First-principles data

Ge2Si (space group Pmm2, #25), P_Si (site 1 of 4), sublattice concentration 1/16 by MS-PBEl -> calculated widest gap near the Fermi level 0.455 eV, calculated gap between filled and empty levels 0.000 eV
Ga5Al3P8 (space group Cm), neutral P vacancy (site 5 of 8), 32-atom cell by r2SCAN+D3(BJ) -> calculated widest gap near the Fermi level 0.394 eV, calculated gap between filled and empty levels 0.000 eV
Mg2AgAlS4 (space group I-42m) by HSE06 -> calculated widest gap near the Fermi level 3.524 eV, calculated gap between filled and empty levels 3.524 eV
LaSSbZn (space group R-3m, #166), P_Sb, sublattice concentration 1/8 by revPBE0+SOC -> calculated widest gap near the Fermi level 0.804 eV, calculated gap between filled and empty levels 0.804 eV
stannite CdCu2SnTe4, Al_Cd, sublattice concentration 1/4 by HSE06 -> calculated widest gap near the Fermi level 0.253 eV, calculated gap between filled and empty levels 0.000 eV
TlAlMo2O8 (space group P-3m1) by r2SCAN0 -> calculated widest gap near the Fermi level 6.248 eV, calculated gap between filled and empty levels 6.248 eV
1T-platinum disulfide by HISS -> calculated widest gap near the Fermi level 1.539 eV, calculated gap between filled and empty levels 1.539 eV; vs experimental value: band gap 0.95 eV
C4CoHgN4Se4 (space group I-4, #82), B_C, 12.5% B-doped by HSE06 (remark: doubtful: it relaxed to a cell whose proportions differ from the given one's by over 8%) -> calculated widest gap near the Fermi level 1.917 eV, calculated gap between filled and empty levels 1.203 eV, net spin moment of the cell 7 μB, largest spin moment on one atom 2.670 μB